Mn2PdNiLa2Ge4 [C222, orthorhombic] by MACE-MPA-0 (machine-learned potential) -> transverse wave speed cT in a polycrystalline solid 2.583 km/s, Debye temperature from elastic constants 320.1 K
GaAlIn4P4Sb2 [P1, triclinic] by HSE06 -> computed bandgap energy 0.82 eV
TaNaKRbSe4 [I-4, tetragonal] by PBEsol -> average volume per atom 33.5 A^3/atom
V2WTaS8 [P3m1, trigonal] by vdW-DF-cx (remark: doubtful: it includes the strain energy of another functional's geometry) -> formation energy from the elements -1.24 eV atom⁻¹
W5Mo2 [R-3m, rhombohedral] by PET-MAD-S 1.6 (machine-learned potential) -> isotropic shear modulus μ (Hill approximation) 113.3 GPa, Hill-averaged Young's modulus 291.1 GPa, elastic constant C11 373.1 GPa, elastic constant C12 148.8 GPa, elastic constant C13 154.2 GPa, elastic constant C33 367.6 GPa
Al5PSb4 [I-4, tetragonal], lattice fixed to that of Ga5PSb4 by r2SCAN -> mean nearest-neighbor separation 2.515 Å, average distance from the Al site to its 4 nearest neighbors 2.597 Å
W2ZrN3 [Cm, monoclinic] by PBEsol (remark: without LO-TO splitting) -> highest phonon wavenumber at q = 0 (without LO–TO splitting) 627 1/cm
Y2PdGe [Amm2] by r2SCAN -> average volume per atom 22.9 A^3/atom
AlNi2La2Si [P4mm, tetragonal] by PBEsol (remark: without LO-TO splitting) -> highest phonon wavenumber at q = 0 (without LO–TO splitting) 328 1/cm
CaAs2N4 [Cc, monoclinic] by BEEF-vdW -> formation energy from the elements 0.04 eV atom⁻¹
CuNbTiHf [P4mm, tetragonal] by mBEEF -> formation energy from the elements -0.04 eV atom⁻¹
Al5Sb2As3 [Cm, monoclinic] by PBEsol -> computed lowest direct band-gap energy E_dir 1.175 eV